crystal, symmetry, system, theory, remark, result, measured
Yb₃Si₅, P31m, "tin substitutional on silicon (SnSi) (3-fold site), on 1 of 15 sublattice sites", optB86b-vdW, doubtful: it includes the strain energy of another functional's geometry, energy of substitution 0.1 eV, -
FePt (iron platinum), C2/m, "(100) surface, d_slab = 17.3 Å", vdW-DF2, doubtful: it includes the strain energy of another functional's geometry, surface energy γ 1.3 J m⁻², -
PdNi5, P-3m1, "Pt substituting for Ni (site 3 of 3), 20% Pt", GGA-PBEsol, -, density of states within about 0.4 eV of the Fermi energy 1.496 states/eV per atom; spin polarization around the Fermi energy -56.80 %; total magnetic moment per cell 3.195 μ_B; largest on-site spin moment 0.761 μ_B, -
MgSiO₃ (magnesium metasilicate), Cm, -, GGA-PBEsol, -, static relative permittivity 14, "MgSiO3 (enstatite, Pbca): static permittivity = 8.23"
Cu₃Sn, I4/mmm, "(100) surface, d_slab = 3.8 Å", HSE06 hybrid DFT, doubtful, density of states within about 0.2 eV of the Fermi energy 0.324 states/eV per atom, -
ThNI (thorium nitride iodide), P4/nmm, -, SevenNet-0+D3(BJ) (machine-learned potential), -, V/N 25 Å³ per atom, -
Sc₄CN, C2/m, -, TM, -, density of states within about 0.2 eV of the Fermi energy 0.518 states/eV per atom, -
Ta2Nb5, I4/mmm, "(110) surface, 9.3 Å film", GGA-PBEsol, -, surface energy γ 2.4 J m⁻², -
Hf₂CoAu, P2₁/m, "(010) surface, d_slab = 4.2 Å", r2SCAN meta-GGA, -, workfunction 4.2 eV, -
Mg₂Ni₃B, R3̄m, "neutral nickel vacancy (VNi), 24-atom supercell, elemental reference states", DFT-LDA, doubtful: it includes the strain energy of another functional's geometry, E_form 2.0 eV, -
wurtzite CdSe, P63mc, "Sn substituting for Se, 1 in 18", TASK, -, total magnetic moment per cell 2 μ_B; largest on-site spin moment 0.393 μ_B, -
WAg, Cmme, "(100) surface, d_slab = 6.3 Å", r²SCAN+SOC, -, density of states within about 0.2 eV of the Fermi energy 0.550 states/eV per atom, -
Zr3TaSe8, C2/m, "sheet, 1 layer", r²SCAN+D3(BJ), -, avg. NN distance r_NN 2.645 angstrom; thickness excluding van der Waals radii 3.221 angstrom; unit cell dimension a 3.707 angstrom; cell parameter along the b axis 12.87 angstrom, -
Y₅Ga₄, C2/m, -, r2SCAN meta-GGA, -, average distance between each Ga atom and its closest neighbour 2.592 angstrom, -
MoSi2-type Au₂Al, I4/mmm, "(100) surface, d_slab = 6.7 Å", vdW-DF-cx, -, density of states within about 0.2 eV of the Fermi energy 0.367 states/eV per atom, -
V₃Co, Pm3̄n, "gold substitutional on cobalt (Au_{Co}), on 1 of 8 sublattice sites", r2SCAN meta-GGA, -, energy of substitution 0.6 eV, -
RbAgO₂, Cmcm, "(100) surface, d_slab = 9.3 Å", HISS, -, calculated energy gap 3.2 eV, -
PbGe₃Se₃Te, Cm, -, GGA-PBEsol, -, V/N 24 Å³ per atom, -
Sr₄In₂Ga, R3̄m, -, r²SCAN+D4, -, V/N 37 Å³ per atom, -
ordered Ba₀.₂₅Ca₀.₇₅Al₂, P3m1, "neutral calcium vacancy (VCa) (next to 12 Al and 4 Ca), 36-atom supercell, elemental reference states", r2SCAN meta-GGA, -, E_form 2.1 eV, -
Mg₂Y₄MnCrB₂, I4/mmm, -, MACE-MPA-0 (machine-learned potential), -, E_form 0.0 eV per atom, -
LaAlTa2O8, Cm, "F substituting for O (site 4 of 8), 12.5% F", r2SCAN meta-GGA, doubtful, total magnetic moment per cell 0.333 μ_B; largest on-site spin moment 0.077 μ_B, -
RaAg₂SnS₄, I222, "(010) surface, d_slab = 3.6 Å", GGA-PBEsol, -, electron affinity 3.8 eV, -
WPd₁₂Sn₃, P4/mmm, -, r2SCAN meta-GGA, -, E_form -0.4 eV per atom, -